crystal  case  method  remark  result
a-InGaZnO (In:Ga:Zn = 1:4:1)  O atom (bonded to 3 Ga at 1.84 to 1.91 Å) (the 2nd highest in coupling of 3 such), defect-free, quenched sample 4  LAK on r2SCAN geometries  such values missed their lab check; a learned potential made the glass  C_Q(¹⁷O) 5.70 MHz
amorphous ternary oxide containing gallium and zinc in a mole ratio of 1 to 2  O atom (bonded to 3 Ga; 2.47 Å from the defect) at an O vacancy with one H 3.8 Å away (charge -1; as H on metal; the missing O was bonded to 2 Ga and 1 Zn; the metals nearest to the vacant site are Zn at 1.7 Å, Ga at 1.8 Å, Zn at 2.1 Å, Zn at 2.4 Å and Zn at 2.8 Å)  r2SCAN  such values missed their lab check; a learned potential made the glass; metals trap two of the electrons, and in HSE06 such forms are almost never as stable as charge +1  C_Q(¹⁷O) 6.20 MHz; quadrupole asymmetry parameter η 0.09
low-density a-InGaZnO4 (ρ = 4.75 g/cm³)  O atom (bonded to 1 Ga and 2 Zn; to 1 In, 1 Ga and 2 Zn without the defect; 3.29 Å from the defect) at two interstitial H from a split H2 (charge 0; as one H on metal and a hydroxyl; the metals nearest to either H are Zn at 1.6 Å, Ga at 2.5 Å, Zn at 2.5 Å, Ga at 3.2 Å and In at 3.7 Å)  HSE06 on r2SCAN geometries  such values missed their lab check; a learned potential made the glass  C_Q(¹⁷O) 3.66 MHz
amorphous In-Ga oxide (In:Ga = 2:1)  O atom (bonded to 3 In; 2.56 Å from the defect) at an O vacancy with one H 4.3 Å away (charge -1; as H on metal; the missing O was bonded to 2 In and 1 Ga; the metals nearest to the vacant site are In at 1.8 Å, In at 2.0 Å, In at 2.2 Å, In at 2.3 Å and In at 3.8 Å)  r2SCAN  such values missed their lab check; a learned potential made the glass; it may ionize in a larger cell; metals trap two of the electrons, and in HSE06 such forms are almost never as stable as charge +1  C_Q(¹⁷O) -2.99 MHz; quadrupole asymmetry parameter η 0.83
amorphous ternary oxide containing gallium and zinc in a mole ratio of 5 to 1  O atom (bonded to 3 Ga at 1.84 to 1.89 Å), defect-free, quenched sample 5  LAK on r2SCAN geometries  such values missed their lab check; a learned potential made the glass  C_Q(¹⁷O) 4.55 MHz
a-InGaZnO (In:Ga:Zn = 2:3:1)  O atom (bonded to 1 In and 2 Ga; 3.93 Å from the defect) at an O vacancy with one H 6.0 Å away (charge -1; as H on metal; the missing O was bonded to 1 In and 2 Ga; the metals nearest to the vacant site are In at 2.0 Å, Zn at 2.3 Å, Ga at 2.5 Å, Ga at 3.0 Å and In at 3.1 Å)  r2SCAN  such values missed their lab check; a learned potential made the glass; it may ionize in a larger cell; metals trap two of the electrons, and in HSE06 such forms are almost never as stable as charge +1  C_Q(¹⁷O) 5.30 MHz; quadrupole asymmetry parameter η 0.14
a-InGaZnO (In:Ga:Zn = 2:1:2)  O atom (bonded to 1 In, 1 Ga and 1 Zn; 3.83 Å from the defect) at an O vacancy holding one H (charge +1; as H on metal; the missing O was bonded to 1 In and 3 Zn; nearest metals Zn at 1.9 Å, Zn at 2.3 Å, Zn at 2.5 Å, In at 2.8 Å and Zn at 3.8 Å)  HSE06 on r2SCAN geometries  such values missed their lab check; a learned potential made the glass  C_Q(¹⁷O) 4.59 MHz
amorphous In-Ga oxide (In:Ga = 1:2)  O atom (bonded to 3 Ga; 2.46 Å from the defect) at interstitial H (charge -1; as a hydroxyl; nearest metals Ga at 2.3 Å, Ga at 2.4 Å, Ga at 2.6 Å, Ga at 3.0 Å and In at 3.3 Å)  LAK on r2SCAN geometries  such values missed their lab check; a learned potential made the glass; metals trap two of the electrons, and in HSE06 such forms are almost never as stable as charge +1  C_Q(¹⁷O) 6.37 MHz